1. Al(CH3)2* on Al/Sc-terminated Al3Sc(111) precovered with 16.4 Al*/nm², supercell area of 1.16 nm²: rev-vdW-DF2 (remark: the surface itself rearranges; the layer rearranges into a lower form than its reference; an adsorbed state may be short-lived) nearest-neighbor distance from adsorbate Al to surface Al 2.66 angstrom, Al-C bond length of the adsorbed species 1.98 angstrom, C-H bond length of the adsorbed species 1.10 angstrom
2. AlClI3 on Al-terminated θ-CuAl2(001): rev-vdW-DF2 (remark: an adsorbate has partly split; some starts fell apart, so it may be short-lived) nearest-neighbor distance from adsorbate Al to surface Al 2.62 angstrom, minimum bond length from adsorbed-species chlorine to surface aluminum 2.30 angstrom, minimum bond length from adsorbed-species iodine to surface aluminum 2.67 angstrom, Al-Cl bond length of the adsorbed species 2.44 angstrom, r_max(Al–I), adsorbate-internal bonds 3.12 angstrom
3. AlHCl adsorbed on Al-terminated RuAl(100): rev-vdW-DF2 nearest-neighbor distance from adsorbate Al to surface Al 2.59 angstrom, minimum bond length from adsorbed-species aluminum to surface ruthenium 3.12 angstrom, minimum bond length from adsorbed-species chlorine to surface aluminum 2.39 angstrom, minimum bond length from adsorbed-species hydrogen to surface aluminum 1.75 angstrom, Al-Cl bond length of the adsorbed species 2.38 angstrom, Al-H bond length of the adsorbed species 1.74 angstrom
4. Al(N(CH3)2)Br2 bound to the Al termination of γ-TiAl(110): rev-vdW-DF2 nearest-neighbor distance from adsorbate Al to surface Al 2.77 angstrom, minimum bond length from adsorbed-species aluminum to surface titanium 2.77 angstrom, minimum bond length from adsorbed-species bromine to surface aluminum 2.55 angstrom, minimum bond length from adsorbed-species nitrogen to surface aluminum 2.01 angstrom, r_max(Al–Br), adsorbate-internal bonds 2.57 angstrom, Al-N bond length of the adsorbed species 1.99 angstrom
5. Al(CH3CH(CH2)CH3)2F adsorbed on the Al-terminated Al3Ti(110) surface: rev-vdW-DF2 (remark: some starts fell apart, so it may be short-lived) nearest-neighbor distance from adsorbate Al to surface Al 2.68 angstrom, minimum bond length from adsorbed-species aluminum to surface titanium 2.88 angstrom, minimum bond length from adsorbed-species carbon to surface aluminum 2.27 angstrom, minimum bond length from adsorbed-species fluorine to surface aluminum 1.88 angstrom, r_max(Al–C), adsorbate-internal bonds 2.19 angstrom, d_max(C-C) within the adsorbate 1.55 angstrom
6. Al(N(CH3)2)2(CH3O) adsorbed on Al-terminated Al3Ta(110): rev-vdW-DF2 nearest-neighbor distance from adsorbate Al to surface Al 2.71 angstrom, minimum bond length from adsorbed-species aluminum to surface tantalum 2.72 angstrom, minimum bond length from adsorbed-species nitrogen to surface aluminum 2.12 angstrom, minimum bond length from adsorbed-species oxygen to surface aluminum 1.90 angstrom, r_max(Al–N), adsorbate-internal bonds 1.98 angstrom, r_max(C–N), adsorbate-internal bonds 1.48 angstrom